DFT results

Br$_{2}$Mn in C2/m, #12; DFT (LDA); volume: 24 Å³ per atom
AlIn$_{2}$N$_{4}$Y in P3m1, #156, biaxial ε$_{∥}$ = +2.25%, (0001) plane; PET-OMAD-S (machine-learned potential); volume: 15 Å³ per atom
Ag$_{4}$AuPdSn$_{2}$ in Pm, #6, fixed Ag$_{4}$PdNiSn$_{2}$ cell; DFT (PBEsol); mean distance to the nearest neighbour: 2.799 Å; mean distance from the Au site to its 12 nearest neighbours: 2.877 Å
Cd$_{3}$In$_{2}$O$_{8}$Si in Cm, #8; DFT (LDA); volume: 13 Å³ per atom
KI in Fm-3m, -1.5% uniaxial strain along [110]; DFT (PBEsol); energy relative to the unstrained cell: 0.359 meV/atom; uniaxial stress, positive in tension: -0.172 GPa
GaInS$_{6}$Y$_{2}$ in P$\bar{6}$m2, #187, pressure: 3 GPa; DFT (r2SCAN); change in volume: -3.515 %
CdHg$_{2}$STe$_{2}$ in P3m1, #156; DFT (LDA); lowest optical phonon at the zone centre (negative if imaginary): 17.32 cm⁻¹
Os$_{2}$ReSi$_{2}$Y in Cmmm, #65; PET-OMAD-S (machine-learned potential); volume: 16 Å³ per atom
C$_{4}$MoW$_{3}$ in Imm2, #44; DFT (PBEsol); density of states within about 0.2 eV of the Fermi level: 0.163 states/eV per atom
HfSn3O8 in Pmmm, at 6 GPa; DFT (PBEsol); volume: 11 Å³ per atom
Fe2PtNi in Pmmm; RPBE; net magnetic moment: 1.7 μB per atom
AlAs$_{2}$In$_{2}$Sb in P3m1, #156; PBE0; calculated smallest direct gap: 0.517 eV
O$_{6}$PbSrZr$_{2}$ in P4/mmm, #123; mBJ; calculated band gap: 4.1 eV
In8SeSTe6 in Cmm2; hybrid DFT (HSE06); calculated smallest direct gap: 0.428 eV
BaHf$_{2}$O$_{6}$Sr in P4/mmm, #123, P4/mmm-ordered, unlike-pair fraction 67%; DFT (PBE); lattice constant a: 4.181 Å; lattice constant c: 8.357 Å; density: 7.707 g/cm³; mean distance to the nearest neighbour: 2.261 Å
GaVTe4 in P-6m2, on the lattice of AlVTe4; PBE+D3(BJ); net magnetic moment: 0.1 μB per atom
AgAuSn$_{3}$ in C2, #5; DFT (r2SCAN); lattice constant a: 11.77 Å; lattice constant b: 6.435 Å; lattice constant c: 6.301 Å; density: 9.222 g/cm³; mean distance to the nearest neighbour: 2.825 Å; β of the conventional cell: 94.10 °
antiperovskite Ca$_{3}$OPb, ε = +2% along [110], all other strain components zero; PBEsol0; calculated band gap: 0.3 eV
SnSi4Ge5 in Cm; GFN1-xTB (tight binding) (remark: doubtful); mean electron effective mass: 0.34 electron masses
Fe$_{11}$MgO$_{16}$ in Pmm2, #25; PBE+U; largest spin moment on one atom: 4.300 μB
Fe$_{2}$IP in P$\bar{6}$m2, #187; PET-OMat-S (machine-learned potential) (remark: without LO-TO splitting); highest zone-center phonon frequency: 318 cm⁻¹
Al$_{5}$As$_{2}$PSb$_{2}$ in Imm2, #44; SevenNet-l3i5 (machine-learned potential); shear modulus (Hill average): 26.69 GPa; Young's modulus (Hill average): 69.82 GPa; Poisson's ratio (Hill average): 0.308; Vickers hardness (empirical estimate): 4.031 GPa; longitudinal speed of sound in a polycrystal: 5.149 km/s; transverse speed of sound in a polycrystal: 2.713 km/s
InGa2P2As in Imm2; DFT (PBE); volume: 24 Å³ per atom
AlGaInS$_{6}$Sc in R3, #146; SevenNet-0 (machine-learned potential); lowest optical phonon at the zone centre (negative if imaginary): 61.27 cm⁻¹